DFT results

When AlNS2Cl4 (Pnma, orthorhombic) is calculated with r²SCAN+rVV10, the occupation n_3p per Cl atom is 5.5 and the mean energy of the filled chlorine 3p states measured from the valence band edge is -1.41 eV.

When Au3Dy3Sb4 (I-43d, cubic) is calculated with r2SCAN, the occupation n_5d per Dy atom is 2.1, the mean energy of the filled dysprosium 5d states measured from the valence band edge is -2.63 eV, the occupation n_5d per Au atom is 9.6, the mean energy of the filled gold 5d states measured from the valence band edge is -5.25 eV, the occupation n_5s per Sb atom is 1.6 and the mean energy of the filled antimony 5s states measured from the valence band edge is -9.23 eV.

We ran r2SCAN on PdNiLa3 (C2/m, monoclinic) and found that its occupation n_5d per La atom is 2.2, its occupied La 5d band centre relative to E_F is -1.65 eV, its occupation n_4f per La atom is 0.2, its occupied La 4f band centre relative to E_F is -1.60 eV, its occupation n_3d per Ni atom is 8.8 and its occupied Ni 3d band centre relative to E_F is -2.04 eV.

When Ga4Rh3NiSr2 (P-4m2, tetragonal) is calculated with r2SCAN, the occupation n_4p per Ga atom is 2.2 and the occupied Ga 4p band centre relative to E_F is -2.85 eV.

When NbCu2 (P6/mmm) is calculated with r2SCAN, the occupation n_4d per Nb atom is 4.6, the occupied Nb 4d band centre relative to E_F is -2.70 eV, the occupation n_3d per Cu atom is 9.7 and the occupied Cu 3d band centre relative to E_F is -3.67 eV.

We ran r2SCAN on Ga8CoEr2 (P4/mmm, tetragonal) and found that its occupation n_4p per Ga atom is 2.0 and its occupied Ga 4p band centre relative to E_F is -3.68 eV.

We ran r2SCAN on MgS2 (Pa-3, cubic) and found that its occupation n_3p per S atom is 4.8 and its mean energy of the filled sulfur 3p states measured from the valence band edge is -2.88 eV.

When Cu6Ga (R-3) is calculated with r2SCAN, the occupation n_3d per Cu atom is 9.8, the occupied Cu 3d band centre relative to E_F is -3.10 eV, the occupation n_4s per Ga atom is 1.2, the occupied Ga 4s band centre relative to E_F is -7.35 eV, the occupation n_4p per Ga atom is 2.8 and the occupied Ga 4p band centre relative to E_F is -4.47 eV.

We ran r2SCAN on Sc3Au4Si2 (C2/m) and found that its occupation n_3d per Sc atom is 1.9, its occupied Sc 3d band centre relative to E_F is -2.54 eV, its occupation n_5d per Au atom is 9.6, its occupied Au 5d band centre relative to E_F is -5.52 eV, its occupation n_3p per Si atom is 3.4 and its occupied Si 3p band centre relative to E_F is -3.70 eV.

We ran r²SCAN+U on CoBi3O6 (Cmc2_1, orthorhombic) and found that its occupation n_6s per Bi atom is 1.8, its mean energy of the filled bismuth 6s states measured from the valence band edge is -8.34 eV, its occupation n_6p per Bi atom is 1.3, its mean energy of the filled bismuth 6p states measured from the valence band edge is -3.79 eV, its occupation n_3d per Co atom is 6.9 and its mean energy of the filled cobalt 3d states measured from the valence band edge is -4.57 eV.

We ran r2SCAN on GaAuAg2 (P4/mmm, tetragonal) and found that its occupation n_4d per Ag atom is 9.8, its occupied Ag 4d band centre relative to E_F is -5.06 eV, its occupation n_5d per Au atom is 9.7, its occupied Au 5d band centre relative to E_F is -4.85 eV, its occupation n_4s per Ga atom is 1.5 and its occupied Ga 4s band centre relative to E_F is -6.44 eV.

When CrZnO4 (Cmcm, orthorhombic) is calculated with r2SCAN, the occupation n_3d per Zn atom is 9.9, the mean energy of the filled zinc 3d states measured from the valence band edge is -4.36 eV, the occupation n_3d per Cr atom is 3.9, the mean energy of the filled chromium 3d states measured from the valence band edge is -4.00 eV, the occupation n_2p per O atom is 4.8 and the mean energy of the filled oxygen 2p states measured from the valence band edge is -2.72 eV.

When IrCo3 (I4/mmm, tetragonal) is calculated with r2SCAN, the occupation n_3d per Co atom is 7.7, the occupied Co 3d band centre relative to E_F is -2.99 eV, the occupation n_5d per Ir atom is 8.1 and the occupied Ir 5d band centre relative to E_F is -3.51 eV.

When Bi3PdBa (Pmn2_1, orthorhombic) is calculated with r²SCAN+rVV10, the occupation n_5p per Ba atom is 6.0, the occupied Ba 5p band centre relative to E_F is -14.02 eV, the occupation n_4d per Pd atom is 9.4, the occupied Pd 4d band centre relative to E_F is -3.31 eV, the occupation n_6s per Bi atom is 1.9 and the occupied Bi 6s band centre relative to E_F is -10.99 eV.

We ran r²SCAN+rVV10 on C13H8O3S (C2/c, monoclinic) and found that its occupation n_2p per C atom is 2.8, its mean energy of the filled carbon 2p states measured from the valence band edge is -4.33 eV, its occupation n_1s per H atom is 0.7, its mean energy of the filled hydrogen 1s states measured from the valence band edge is -5.20 eV, its occupation n_2p per O atom is 4.7 and its mean energy of the filled oxygen 2p states measured from the valence band edge is -2.85 eV.

We ran r2SCAN on Ga3Al11 (Immm) and found that its occupation n_4s per Ga atom is 1.2, its occupied Ga 4s band centre relative to E_F is -5.28 eV, its occupation n_4p per Ga atom is 1.9, its occupied Ga 4p band centre relative to E_F is -3.81 eV, its occupation n_3p per Al atom is 2.0 and its occupied Al 3p band centre relative to E_F is -4.16 eV.